DFT results

formula, space group, case, functional, remark, result
hafnon (HfSiO₄), -, "substitutional P on the Si site paired with substitutional La on the Hf site, defect charge of 0", DFT-r2SCAN, "such values missed their lab check, which had only other elements", initial-state Hf 4f binding-energy shift from the perfect crystal (one atom 4.5 Å from the defect's centre) 0.16 eV
m-HfO₂, -, "substitutional W on the Hf site paired with substitutional Sn on the Hf site, defect charge of +2", DFT-r2SCAN, "such values missed their lab check, which had only other elements", initial-state Hf 4f binding-energy shift from the perfect crystal (one atom 3.2 Å from the defect's centre) 0.60 eV; initial-state Hf 4f binding-energy shift from the perfect crystal (one atom 4.4 Å from the defect's centre) 0.24 eV
HfZrO₄, "Pc, no. 7", "substitutional La on the Hf site paired with substitutional F on the O site, 0 charge state, polar o-phase, Hf and Zr ordered on alternate (001) planes, O site with O–Hf = 2.04–2.13 Å (×2) and O–Zr = 2.17 Å (×1)", DFT-r2SCAN, "such values missed their lab check, which had only other elements; the frozen core may make Hf's shifts 10 to 20% too large", initial-state Hf 4f binding-energy shift from the perfect crystal (one atom 3.0 Å from the defect's centre) 0.26 eV